compound; symmetry; case; functional; remark; result; experiment
Sr2SeBr2; -; substitutional S on the Br site in a sheet, 1 in every 14 substituted; DFT (PBEsol); -; E_vac − E_VBM 6.54 eV; -
α-B; R-3m, rhombohedral; substitutional Sn dopant (6-fold site), 1 in every 48 substituted; HSE06 hybrid DFT; -; "calculated widest band gap in the vicinity of the Fermi level 1.433 eV; calculated E_LUMO − E_HOMO 0.000 eV"; undoped B (phase not stated): band gap = 1.55 eV (298 K)
tetragonal ZnBeS2; I-42d, tetragonal; neutral Zn monovacancy, 32-atom supercell; DFT-LDA; doubtful; "cell spin magnetic moment 0.222 μB; maximum local spin moment 0.029 μB"; -
hexagonal AlNi3Ta2 (10-10); P63/mmc, hexagonal; 4.2 Å slab; r2SCAN meta-GGA; -; E_vac − E_F 4.10 eV; -